Q: What does rVV10 give for NdHI$_{2}$ (R3m, rhombohedral) (remark: not the ground state)?
A: The maximum local spin moment is 2.896 μB.

Task: estimate the WC result for MgCo$_{6}$GaC$_{2}$ (Fm$\bar{3}$m, cubic) (ferromagnetically ordered).
Answer: average DOS within approximately ±0.2 eV of the Fermi level 0.755 states/eV per atom, DOS spin polarization near E$_{F}$ -19.88 % and maximum local spin moment 0.130 μB

Task: estimate the MACE-MPA-0 (machine-learned potential) result for TaWB (P4/mbm, tetragonal).
Answer: frequency of the lowest Γ-point optical mode (negative values denote imaginary frequencies) -28.28 cm^-1

Q: What does DFT (r2SCAN) give for Ge$_{3}$Si$_{2}$C (P3m1, trigonal) (P = 4 GPa)?
A: The atomic volume is 17.5 A^3/atom.